With DFT-HSE06, we obtain for a nearest-neighbor H_i–F_O pair in monoclinic ZrO2 (charge +1, spin 1/2, on the O site with 3 Zr at a mean 2.09 Å, about C1 symmetry, nucleus: Zr with 7 O at 2.05 to 2.25 Å, 3.34 Å from the atom with the most spin) (remark: this charge is never the stable one) a net spin on the atom (in its Voronoi cell) of 0.026 electrons, a net s spin on the atom (in its PAW sphere) of 0.004 electrons and a net d spin on the atom (in its PAW sphere) of 0.020 electrons.
With PBE0-D3(BJ), we obtain for the gas-phase reaction AlH(CH3)F → AlF + CH4 a magnitude of the transition state's imaginary frequency of 819 cm-1, a Al-C distance in the transition state (breaking bond) of 2.183 Å, a Al-H distance in the transition state (breaking bond) of 1.613 Å and a C-H distance in the transition state (forming bond) of 1.876 Å.
With DFT-r2SCAN, we obtain for an O atom (neighbours Zn at 1.94 Å (which has 4 O), In at 2.05 Å (5 O), In at 2.12 Å (6 O); 3.88 Å from the defect) at an O vacancy holding one H (charge -1; as H on metal; the missing O was bonded to 4 In; nearest metals In at 2.2 Å, In at 2.2 Å, In at 2.2 Å, In at 2.3 Å and In at 3.6 Å) in amorphous In-Ga-Zn oxide (In:Ga:Zn = 10:1:1) (remark: such values missed their lab check; a learned potential made the glass; it may ionize in a larger cell; metals trap two of the electrons, and in HSE06 such forms are almost never as stable as charge +1; the sign means little, as η is near 1) a quadrupole coupling C_Q of ¹⁷O of -2.23 MHz and a field-gradient asymmetry η of 0.92.
Calculations on a Ga atom (with a share of the trapped electrons; neighbours O at 1.84, 1.85 and 1.98 Å; nearest metal Ga at 2.51 Å; 1.45 Å from the defect) at an O vacancy (charge 0; the missing O was bonded to 2 Ga and 2 Zn; nearest metals Ga at 1.4 Å, Ga at 1.6 Å, Zn at 2.3 Å, Zn at 2.8 Å and Zn at 2.9 Å) in amorphous Ga-Zn mixed oxide with a molar Ga-to-Zn ratio of 1:1 with LAK ΔSCF on r2SCAN geometries (remark: not checked against measurements; a learned potential made the glass) yield a core-level Ga 2p binding-energy shift (relative to its element's mean in the defect-free film) of -0.13 eV.